Formula & Case & Method & Remark & top of the ALD temperature window over a 50 to 400 °C sweep [°C] \\
\hline
Ir thermal ALD process Ir(CH2CHCH2)(CO)3/O3/H2 on Ir(111) & doses: 10 Pa for 2 s then 100 Pa for 10 s then 100 Pa for 10 s, with 5 s purges & a mean-field microkinetic model on RPBE//rev-vdW-DF2 (worse than guessing on published processes) & this model missed its lab check; the model has no sink for the precursor's carbon, so any that stays limits growth; no sign that the precursor is stable; near this end, etching may be this functional's error & 50 \\
thermal ALD of Pt on Pt(111) from Pt(CH2CHCH2)2, then O2, then CH3OH & doses: 10 Pa for 2 s then 100 Pa for 10 s then 100 Pa for 10 s, with 5 s purges & a mean-field microkinetic model on rev-vdW-DF2 (worse than guessing on published processes) & this model missed its lab check; depends on steps whose barriers are unknown; the precursor already loosens a ligand as it lands; the model has no sink for the precursor's carbon, so any that stays limits growth; no sign that the precursor is stable; rests on which adsorbates are assumed to crowd each other; the precursor may go on decomposing, so the real window may end far lower; the film may be impure; near this end, growth that counts as self-limited may still rise with the dose & 325 \\